Calculated properties

## β-ytterbium borate
r²SCAN results
stabilization energy of the best altermagnetic state over the best non-altermagnetic state: -0.8 meV per magnetic atom

## Ni2·H2O (Cmm2)
r2SCAN+rVV10 results
formation energy: -0.6 eV/atom

## TiVAs2(10-10) slab (P-3m1)
r²SCAN results
specific surface energy: 1.4 J/m²

## CrVF7 (P-1)
r2SCAN+U+rVV10 results
V/N: 12 Å³/atom